Simulation summary

When indium at a Σ = 27 (115)[1-10] symmetrical tilt boundary in an fcc copper bicrystal (Cu substitutional site, 0.3 Å off the boundary plane, 1 solute/1.00 nm²) is calculated with r²SCAN (remark: this method missed its lab check), the segregation energy relative to a substitutional site in bulk Cu (negative = favorable segregation) is -0.10 eV.